{"formula": "Sn3SiGe2O12", "sg": "P2", "xc": "HSE03", "remark": "doubtful: it includes the strain energy of another functional's geometry", "mixing energy relative to SnSiO4 and SnGeO4 in the P2 structure [meV per atom]": 5.095}